| Compound | Case | Theory | Remark | Charge state stable throughout the band gap of In0.5Ga0.5As [e] |
|---|---|---|---|---|
| a regular As-As bond with added H and OH near the interface of Al2O3 on As-terminated In0.5Ga0.5As(001) | 1.2 Å into the In0.5Ga0.5As from interface 1, the upper As-terminated (001) face of In0.5Ga0.5As against Al2O3 | TASK | one site in one model; shallow levels aren't counted; a lower structure may be missing; includes a wider rearrangement of the stack | 0.00 |